Calculated properties

## Cu10HfSr (#47)
r2SCAN results
mean Bader basin volume (Sr): 17.4 Å³
mean Bader basin volume (Hf): 15.2 Å³
mean Bader basin volume (Cu): 14.2 Å³